Q: What does r2SCAN+U give for triclinic Mn9Al2Si8O24(OH)8 (P-1)?
A: The Si 3p orbital occupancy per atom is 0.9, the occupied Si 3p band center relative to the valence band maximum is -5.93 eV, the O 2p orbital occupancy per atom is 5.2 and the occupied O 2p band center relative to the valence band maximum is -4.36 eV.

Task: estimate the r2SCAN result for tetragonal SrCa2AlO (P4/mmm).
Answer: Al 3p orbital occupancy per atom 3.5, occupied Al 3p band center relative to the Fermi level -0.82 eV, O 2p orbital occupancy per atom 5.4 and occupied O 2p band center relative to the Fermi level -4.36 eV

Q: What does r2SCAN+U+rVV10 give for trigonal TlPbCrCl6 (P312)?
A: The Tl 6s orbital occupancy per atom is 2.0, the occupied Tl 6s band center relative to the valence band maximum is -2.99 eV, the Tl 6p orbital occupancy per atom is 0.7, the Pb 6s orbital occupancy per atom is 2.0, the occupied Pb 6s band center relative to the valence band maximum is -6.01 eV and the Pb 6p orbital occupancy per atom is 1.2.

Q: What does r2SCAN+rVV10 give for monoclinic Pb3Sb8S15 (C2/c)?
A: The Pb 6s orbital occupancy per atom is 2.0, the occupied Pb 6s band center relative to the valence band maximum is -6.76 eV, the Pb 6p orbital occupancy per atom is 1.5, the Sb 5s orbital occupancy per atom is 1.8, the occupied Sb 5s band center relative to the valence band maximum is -8.15 eV and the Sb 5p orbital occupancy per atom is 2.4.

Task: estimate the r2SCAN result for tetragonal MnAg4Au5 (P4/mmm).
Answer: Mn 3d orbital occupancy per atom 5.5, occupied Mn 3d band center relative to the Fermi level -3.54 eV, Ag 4d orbital occupancy per atom 9.9, occupied Ag 4d band center relative to the Fermi level -4.67 eV, Au 5d orbital occupancy per atom 9.8 and occupied Au 5d band center relative to the Fermi level -4.44 eV

Q: What does r2SCAN+rVV10 give for trigonal Cd2MnTe3 (P3m1)?
A: The Cd 4d orbital occupancy per atom is 10, the occupied Cd 4d band center relative to the valence band maximum is -8.32 eV, the Mn 3d orbital occupancy per atom is 5.4, the occupied Mn 3d band center relative to the valence band maximum is -3.04 eV, the Te 5s orbital occupancy per atom is 1.9 and the occupied Te 5s band center relative to the valence band maximum is -10.82 eV.

Q: What does r2SCAN give for Mg2Ga2Al3 (C2/m)?
A: The Ga 4s orbital occupancy per atom is 1.2, the occupied Ga 4s band center relative to the Fermi level is -6.70 eV, the Ga 4p orbital occupancy per atom is 2.8, the occupied Ga 4p band center relative to the Fermi level is -3.36 eV, the Al 3p orbital occupancy per atom is 2.3 and the occupied Al 3p band center relative to the Fermi level is -3.94 eV.

Task: estimate the r2SCAN+rVV10 result for triclinic C12H13ClO4 (P-1).
Answer: C 2p orbital occupancy per atom 2.7, occupied C 2p band center relative to the valence band maximum -5.32 eV, H 1s orbital occupancy per atom 0.7, occupied H 1s band center relative to the valence band maximum -5.52 eV, O 2p orbital occupancy per atom 4.2 and occupied O 2p band center relative to the valence band maximum -4.25 eV

Q: What does r2SCAN+U+rVV10 give for Co3(PO4)2·8H2O (C2/m)?
A: The Co 3d orbital occupancy per atom is 7.2, the occupied Co 3d band center relative to the valence band maximum is -2.55 eV, the H 1s orbital occupancy per atom is 0.4, the occupied H 1s band center relative to the valence band maximum is -8.23 eV, the P 3p orbital occupancy per atom is 1.1 and the occupied P 3p band center relative to the valence band maximum is -6.02 eV.

Task: estimate the r2SCAN result for tetragonal SrEu2Ti2O7 (I4/mmm).
Answer: Eu 5d orbital occupancy per atom 0.9, occupied Eu 5d band center relative to the valence band maximum -5.02 eV, Eu 4f orbital occupancy per atom 6.8, occupied Eu 4f band center relative to the valence band maximum -0.17 eV, Ti 3d orbital occupancy per atom 2.0 and occupied Ti 3d band center relative to the valence band maximum -5.82 eV

Task: estimate the r2SCAN result for TaMoGaC (P-3m1).
Answer: Ga 4p orbital occupancy per atom 2.2, occupied Ga 4p band center relative to the Fermi level -3.61 eV, C 2p orbital occupancy per atom 3.2 and occupied C 2p band center relative to the Fermi level -5.59 eV

Q: What does r2SCAN+rVV10 give for monoclinic ordered Rb0.5K1.5AuSb (Pm)?
A: The Rb 4p orbital occupancy per atom is 6.0, the occupied Rb 4p band center relative to the valence band maximum is -11.98 eV, the K 3p orbital occupancy per atom is 6.0, the occupied K 3p band center relative to the valence band maximum is -14.77 eV, the Au 5d orbital occupancy per atom is 9.8 and the occupied Au 5d band center relative to the valence band maximum is -3.67 eV.

Q: What does r2SCAN give for CaSnGe (P3m1)?
A: The Sn 5s orbital occupancy per atom is 1.5, the occupied Sn 5s band center relative to the Fermi level is -8.05 eV, the Sn 5p orbital occupancy per atom is 2.9, the occupied Sn 5p band center relative to the Fermi level is -3.49 eV, the Ge 4s orbital occupancy per atom is 1.5 and the occupied Ge 4s band center relative to the Fermi level is -9.23 eV.

Task: estimate the r2SCAN result for CrNi6In (P4/mmm).
Answer: Cr 3d orbital occupancy per atom 5.1, occupied Cr 3d band center relative to the Fermi level -2.53 eV, Ni 3d orbital occupancy per atom 8.9, occupied Ni 3d band center relative to the Fermi level -1.93 eV, In 5s orbital occupancy per atom 1.3 and occupied In 5s band center relative to the Fermi level -6.82 eV

Q: What does r2SCAN give for rhombohedral Ca3Au8Sb (R3m)?
A: The Au 5d orbital occupancy per atom is 9.8, the occupied Au 5d band center relative to the Fermi level is -4.73 eV, the Sb 5s orbital occupancy per atom is 1.9, the occupied Sb 5s band center relative to the Fermi level is -9.00 eV, the Sb 5p orbital occupancy per atom is 4.1 and the occupied Sb 5p band center relative to the Fermi level is -2.58 eV.

Task: estimate the r2SCAN+U result for CrIrSbO6 (P42nm).
Answer: Cr 3d orbital occupancy per atom 4.0, occupied Cr 3d band center relative to the valence band maximum -3.18 eV, Ir 5d orbital occupancy per atom 6.7, occupied Ir 5d band center relative to the valence band maximum -3.57 eV, Sb 5s orbital occupancy per atom 0.7 and occupied Sb 5s band center relative to the valence band maximum -9.63 eV

Q: What does r2SCAN give for rhombohedral Sr2Hf7O16 (R-3)?
A: The Hf 5d orbital occupancy per atom is 1.7, the occupied Hf 5d band center relative to the valence band maximum is -3.14 eV, the O 2p orbital occupancy per atom is 5.0 and the occupied O 2p band center relative to the valence band maximum is -2.09 eV.

Q: What does r2SCAN give for Ba2AcSbO6 (R-3)?
A: The Ba 5p orbital occupancy per atom is 5.9, the occupied Ba 5p band center relative to the valence band maximum is -10.78 eV, the Ac 6d orbital occupancy per atom is 1.3, the occupied Ac 6d band center relative to the valence band maximum is -2.19 eV, the Ac 5f orbital occupancy per atom is 0.6 and the occupied Ac 5f band center relative to the valence band maximum is -1.59 eV.

Task: estimate the r2SCAN result for CaMg5In6 (Immm).
Answer: In 5s orbital occupancy per atom 1.5, occupied In 5s band center relative to the Fermi level -5.34 eV, In 5p orbital occupancy per atom 2.7 and occupied In 5p band center relative to the Fermi level -2.71 eV

Q: What does r2SCAN+rVV10 give for monoclinic Fe2VTe3 (P21/m)?
A: The Te 5p orbital occupancy per atom is 4.5 and the occupied Te 5p band center relative to the Fermi level is -3.30 eV.

Q: What does r2SCAN+U give for trigonal Mn2AsO6 (P321)?
A: The O 2p orbital occupancy per atom is 5.0 and the occupied O 2p band center relative to the Fermi level is -4.10 eV.

Task: estimate the r2SCAN+rVV10 result for CH6GeI3N3 (P21/c).
Answer: N 2p orbital occupancy per atom 4.0, occupied N 2p band center relative to the valence band maximum -6.43 eV, H 1s orbital occupancy per atom 0.4, occupied H 1s band center relative to the valence band maximum -8.57 eV, I 5p orbital occupancy per atom 5.3 and occupied I 5p band center relative to the valence band maximum -1.78 eV

Q: What does r2SCAN+rVV10 give for orthorhombic Cs2NiP2 (Cmcm)?
A: The Cs 5p orbital occupancy per atom is 5.9, the occupied Cs 5p band center relative to the valence band maximum is -10.09 eV, the Ni 3d orbital occupancy per atom is 8.9, the occupied Ni 3d band center relative to the valence band maximum is -1.43 eV, the P 3p orbital occupancy per atom is 4.0 and the occupied P 3p band center relative to the valence band maximum is -3.10 eV.

Q: What does r2SCAN give for monoclinic Rb2Be(SO4)2·2H2O (P21/c)?
A: The O 2p orbital occupancy per atom is 4.9 and the occupied O 2p band center relative to the valence band maximum is -3.12 eV.

Q: What does r2SCAN give for hexagonal Ca2Pd6Zn9 (P6/mmm)?
A: The Pd 4d orbital occupancy per atom is 9.6, the occupied Pd 4d band center relative to the Fermi level is -3.18 eV, the Zn 3d orbital occupancy per atom is 10 and the occupied Zn 3d band center relative to the Fermi level is -7.54 eV.

Task: estimate the r2SCAN+rVV10 result for C8H4CuN2O4 (Pnma).
Answer: Cu 3d orbital occupancy per atom 9.3, occupied Cu 3d band center relative to the valence band maximum -2.58 eV, C 2p orbital occupancy per atom 2.3, occupied C 2p band center relative to the valence band maximum -6.41 eV, O 2p orbital occupancy per atom 4.7 and occupied O 2p band center relative to the valence band maximum -4.65 eV

Q: What does r2SCAN give for BaAu11Al (C2/m)?
A: The Ba 5p orbital occupancy per atom is 6.0, the occupied Ba 5p band center relative to the Fermi level is -13.48 eV, the Au 5d orbital occupancy per atom is 9.8, the occupied Au 5d band center relative to the Fermi level is -4.42 eV, the Al 3p orbital occupancy per atom is 2.6 and the occupied Al 3p band center relative to the Fermi level is -4.22 eV.

Q: What does r2SCAN give for tetragonal Y2PdZn (P4/mmm)?
A: The Y 4d orbital occupancy per atom is 2.2, the occupied Y 4d band center relative to the Fermi level is -1.99 eV, the Pd 4d orbital occupancy per atom is 9.3, the occupied Pd 4d band center relative to the Fermi level is -3.30 eV, the Zn 3d orbital occupancy per atom is 9.9 and the occupied Zn 3d band center relative to the Fermi level is -7.26 eV.

Task: estimate the r2SCAN result for tetragonal Rb2YbNb2O7 (I4/mmm).
Answer: Nb 4d orbital occupancy per atom 2.6, occupied Nb 4d band center relative to the Fermi level -6.25 eV, O 2p orbital occupancy per atom 4.9 and occupied O 2p band center relative to the Fermi level -4.86 eV

Task: estimate the r2SCAN result for orthorhombic Y6MgZn5 (Immm).
Answer: Y 4d orbital occupancy per atom 2.5, occupied Y 4d band center relative to the Fermi level -1.60 eV, Zn 3d orbital occupancy per atom 9.9 and occupied Zn 3d band center relative to the Fermi level -7.12 eV

Q: What does r2SCAN give for Cu6GaO8Br (Fm-3m)?
A: The Cu 3d orbital occupancy per atom is 9.2, the occupied Cu 3d band center relative to the valence band maximum is -2.99 eV, the Ga 4s orbital occupancy per atom is 0.6, the occupied Ga 4s band center relative to the valence band maximum is -6.29 eV, the Ga 4p orbital occupancy per atom is 0.7 and the occupied Ga 4p band center relative to the valence band maximum is -4.78 eV.

Q: What does r2SCAN give for Mg2Ir3Sn (Cmmm)?
A: The Ir 5d orbital occupancy per atom is 8.4, the occupied Ir 5d band center relative to the Fermi level is -2.57 eV, the Sn 5s orbital occupancy per atom is 1.3, the occupied Sn 5s band center relative to the Fermi level is -9.00 eV, the Sn 5p orbital occupancy per atom is 2.8 and the occupied Sn 5p band center relative to the Fermi level is -4.78 eV.